Computed values

Compound, Case, Method, Remark, Result
amorphous InGaZnO4 (cooled at 270 K/ps), "O atom (bonded to 1 In, 1 Ga and 1 Zn; 2.59 Å from the defect) at an O vacancy holding one H (charge -1; as H on metal; the missing O was bonded to 1 In, 1 Ga and 2 Zn; nearest metals Ga at 1.9 Å, Zn at 2.1 Å, In at 2.3 Å, Ga at 2.4 Å and Zn at 2.5 Å)", r²SCAN, "such values missed their lab check; a learned potential made the glass; metals trap two of the electrons, and in HSE06 such forms are almost never as stable as charge +1", quadrupole coupling C_Q of ¹⁷O 4.90 MHz; field-gradient asymmetry η 0.75
amorphous InGaZnO_x (In/Ga/Zn molar ratio 1/2/1), "O atom (bonded to 2 In, 1 Ga and 1 Zn; 3.42 Å from the defect) at an O vacancy holding one H (charge +1; as H on metal; the missing O was bonded to 2 In and 1 Ga; nearest metals In at 2.0 Å, In at 2.1 Å, Ga at 3.0 Å, In at 3.3 Å and Zn at 3.3 Å)", HSE06 on r2SCAN geometries, such values missed their lab check; a learned potential made the glass, quadrupole coupling C_Q of ¹⁷O 2.71 MHz
amorphous In-Ga-Zn oxide (In:Ga:Zn = 2:1:1), "O atom (bonded to 2 In and 1 Ga; to 2 In, 1 Ga and 1 Zn without the defect; 3.66 Å from the defect) at an O vacancy (charge 0; the missing O was bonded to 1 In, 1 Ga and 1 Zn; nearest metals Zn at 1.5 Å, Ga at 1.7 Å, In at 2.1 Å, Ga at 2.9 Å and Zn at 3.5 Å)", HSE06 on r2SCAN geometries, such values missed their lab check; a learned potential made the glass, quadrupole coupling C_Q of ¹⁷O 4.75 MHz
amorphous InGaZnO_x (In/Ga/Zn molar ratio 1/1/2), "O atom (bonded to 2 In and 2 Zn; 3.40 Å from the defect) at an O vacancy holding one H (charge -1; as H on metal; the missing O was bonded to 3 In and 1 Zn; nearest metals Zn at 1.9 Å, In at 2.2 Å, In at 2.6 Å, In at 3.1 Å and Zn at 3.7 Å)", LAK on r2SCAN geometries, "such values missed their lab check; a learned potential made the glass; metals trap two of the electrons, and in HSE06 such forms are almost never as stable as charge +1; includes a lasting rearrangement of the glass; the sign means little, as η is near 1", quadrupole coupling C_Q of ¹⁷O -1.47 MHz
non-crystalline In-Ga oxide of metal composition In:Ga = 2:1, "O atom (bonded to 4 In at 2.13 to 2.28 Å), defect-free, quenched sample 1", r2SCAN with semicore states, such values missed their lab check; a learned potential made the glass, quadrupole coupling C_Q of ¹⁷O -2.81 MHz
amorphous InGaZnO_x (In/Ga/Zn molar ratio 1/3/2), "O atom (bonded to 4 Zn; 2.38 Å from the defect) at an O vacancy holding two H (charge 0; as two H on metals; the missing O was bonded to 1 In, 1 Ga and 2 Zn; nearest metals Zn at 1.7 Å, Ga at 1.9 Å, Zn at 2.3 Å, In at 2.4 Å and Zn at 3.5 Å)", LAK on r2SCAN geometries, such values missed their lab check; a learned potential made the glass, quadrupole coupling C_Q of ¹⁷O 2.63 MHz
amorphous InGaZnO_x (In/Ga/Zn molar ratio 4/2/3), "O atom (bonded to 2 Ga and 2 Zn; 3.75 Å from the defect) at an O vacancy (charge +2; the missing O was bonded to 2 In, 1 Ga and 1 Zn; nearest metals Ga at 2.0 Å, In at 2.1 Å, In at 2.5 Å, Zn at 2.6 Å and Zn at 3.2 Å)", LAK on r2SCAN geometries, such values missed their lab check; a learned potential made the glass, quadrupole coupling C_Q of ¹⁷O -2.42 MHz
amorphous InGaZnO_x (In/Ga/Zn molar ratio 5/1/3), "O atom (bonded to 3 In and 1 Zn; 2.76 Å from the defect) at interstitial H (charge +1; as a hydroxyl; nearest metals Zn at 2.4 Å, In at 2.7 Å, In at 2.9 Å, In at 2.9 Å and In at 2.9 Å)", HSE06 on r2SCAN geometries, such values missed their lab check; a learned potential made the glass; includes a lasting rearrangement of the glass, quadrupole coupling C_Q of ¹⁷O 3.37 MHz
amorphous InGaZnO_x (In/Ga/Zn molar ratio 2/2/1), "O atom (bonded to 1 In and 2 Ga at 1.88 to 2.12 Å), defect-free, quenched sample 7", r2SCAN with semicore states, such values missed their lab check; a learned potential made the glass, quadrupole coupling C_Q of ¹⁷O 5.27 MHz
amorphous InGaZnO_x (In/Ga/Zn molar ratio 10/1/1), "O atom (bonded to 4 In; 3.74 Å from the defect) at interstitial H (charge -1; as a hydroxyl; nearest metals In at 2.4 Å, In at 2.5 Å, In at 2.5 Å, In at 2.6 Å and In at 3.1 Å)", r²SCAN, "such values missed their lab check; a learned potential made the glass; it may ionize in a larger cell; metals trap two of the electrons, and in HSE06 such forms are almost never as stable as charge +1; includes a lasting rearrangement of the glass", quadrupole coupling C_Q of ¹⁷O -2.62 MHz; field-gradient asymmetry η 0.15
am-In2O3, "O atom (bonded to 4 In; 2.77 Å from the defect) at an O vacancy (charge +2; the missing O was bonded to 3 In; nearest metals In at 2.5 Å, In at 2.7 Å, In at 2.8 Å, In at 2.9 Å and In at 3.6 Å)", HSE06 on r2SCAN geometries, such values missed their lab check; a learned potential made the glass, quadrupole coupling C_Q of ¹⁷O 2.59 MHz
amorphous Ga-Zn oxide (Ga:Zn = 1:5), "O atom (bonded to 4 Zn; 3.57 Å from the defect) at an O vacancy (charge +2; the missing O was bonded to 4 Zn; nearest metals Zn at 2.1 Å, Zn at 2.3 Å, Zn at 2.3 Å, Zn at 2.4 Å and Zn at 2.9 Å)", r²SCAN, such values missed their lab check; a learned potential made the glass, quadrupole coupling C_Q of ¹⁷O -1.24 MHz; field-gradient asymmetry η 0.45
amorphous In-Ga-Zn oxide (In:Ga:Zn = 3:2:1), "O atom (bonded to 2 Ga and 1 Zn at 1.83 to 1.94 Å), defect-free, quenched sample 2", HSE06 on r2SCAN geometries, such values missed their lab check; a learned potential made the glass, quadrupole coupling C_Q of ¹⁷O 4.79 MHz
non-crystalline In-Zn oxide of metal composition In:Zn = 1:1, "O atom (bonded to 3 In and 1 Zn; 3.63 Å from the defect) at an O vacancy (charge 0; the missing O was bonded to 1 In and 3 Zn; nearest metals In at 1.7 Å, Zn at 1.7 Å, Zn at 1.7 Å, Zn at 2.6 Å and Zn at 3.3 Å)", r²SCAN, such values missed their lab check; a learned potential made the glass, quadrupole coupling C_Q of ¹⁷O -2.79 MHz; field-gradient asymmetry η 0.43
amorphous InGaZnO_x (In/Ga/Zn molar ratio 2/1/3), "O atom (bonded to 1 In and 3 Zn at 1.99 to 2.16 Å), defect-free, quenched sample 1", LAK on r2SCAN geometries, such values missed their lab check; a learned potential made the glass, quadrupole coupling C_Q of ¹⁷O -2.58 MHz
amorphous In-Ga-Zn oxide (In:Ga:Zn = 4:1:1), "O atom (bonded to 2 In, 1 Ga and 1 Zn; 2.66 Å from the defect) at an O vacancy (charge 0; the missing O was bonded to 2 In, 1 Ga and 1 Zn; nearest metals Ga at 1.3 Å, In at 2.0 Å, In at 2.4 Å, Zn at 2.5 Å and In at 3.5 Å)", HSE06 on r2SCAN geometries, such values missed their lab check; a learned potential made the glass, quadrupole coupling C_Q of ¹⁷O -4.66 MHz
amorphous In-Ga-Zn oxide (In:Ga:Zn = 3:1:1), "O atom (bonded to 2 In and 1 Zn; to 2 In and 2 Zn without the defect; 2.99 Å from the defect) at an O vacancy holding one H (charge -1; as H on metal; the missing O was bonded to 2 In and 1 Zn; nearest metals Ga at 1.1 Å, Zn at 1.8 Å, Zn at 2.0 Å, In at 3.3 Å and Zn at 3.4 Å)", HSE06 on r2SCAN geometries, "such values missed their lab check; a learned potential made the glass; it may ionize in a larger cell; metals trap two of the electrons, and in HSE06 such forms are almost never as stable as charge +1", quadrupole coupling C_Q of ¹⁷O -3.89 MHz
amorphous In-Zn oxide (In:Zn = 1:2), "O atom (bonded to 1 In and 3 Zn at 1.95 to 2.13 Å), defect-free, quenched sample 2", r2SCAN with semicore states, such values missed their lab check; a learned potential made the glass, quadrupole coupling C_Q of ¹⁷O 1.84 MHz
non-crystalline In-Ga oxide of metal composition In:Ga = 3:1, "O atom (bonded to 1 In and 2 Ga at 1.82 to 2.08 Å), defect-free, quenched sample 4", r²SCAN, such values missed their lab check; a learned potential made the glass, quadrupole coupling C_Q of ¹⁷O 5.06 MHz; field-gradient asymmetry η 0.32
non-crystalline In-Ga oxide of metal composition In:Ga = 1:1, "O atom (bonded to 3 In and 1 Ga at 2.06 to 2.22 Å), defect-free, quenched sample 4", r2SCAN with semicore states, such values missed their lab check; a learned potential made the glass, quadrupole coupling C_Q of ¹⁷O 1.61 MHz
non-crystalline In-Zn oxide of metal composition In:Zn = 1:5, "O atom (bonded to 2 In and 2 Zn; 2.62 Å from the defect) at interstitial H (charge -1; as a hydroxyl; nearest metals Zn at 2.4 Å, Zn at 2.5 Å, Zn at 2.5 Å, Zn at 2.5 Å and Zn at 2.6 Å)", LAK on r2SCAN geometries, "such values missed their lab check; a learned potential made the glass; it may ionize in a larger cell; metals trap two of the electrons, and in HSE06 such forms are almost never as stable as charge +1", quadrupole coupling C_Q of ¹⁷O 3.37 MHz
amorphous InGaZnO_x (In/Ga/Zn molar ratio 3/1/2), "O atom (bonded to 3 In and 1 Zn at 1.89 to 2.49 Å), defect-free, quenched sample 3", HSE06 on r2SCAN geometries, "such values missed their lab check; a learned potential made the glass; the sign means little, as η is near 1", quadrupole coupling C_Q of ¹⁷O -1.68 MHz
non-crystalline Ga-Zn oxide of metal composition Ga:Zn = 5:1, "O atom (bonded to 3 Ga at 1.83 to 1.97 Å), defect-free, quenched sample 2", r²SCAN, such values missed their lab check; a learned potential made the glass, quadrupole coupling C_Q of ¹⁷O 4.97 MHz; field-gradient asymmetry η 0.35
amorphous InGaZnO_x (In/Ga/Zn molar ratio 2/1/2), "O atom (bonded to 2 In and 2 Zn; 2.99 Å from the defect) at an O vacancy holding one H (charge +1; as H on metal; the missing O was bonded to 1 In, 1 Ga and 1 Zn; nearest metals Ga at 1.8 Å, Zn at 1.9 Å, In at 2.2 Å, In at 3.5 Å and Ga at 3.5 Å)", LAK on r2SCAN geometries, such values missed their lab check; a learned potential made the glass, quadrupole coupling C_Q of ¹⁷O 3.43 MHz